Computed values

formula, symmetry, case, functional, result
GaCaBaF7(111) surface, "P2/c, #13", 4 F termination above 3 F, r2SCAN, γ_surf 0.46 J/m2
Rh4HfMg3(001) surface, "P4/mmm, #123", 2 Rh termination above MgHf, r2SCAN, work function 4.05 eV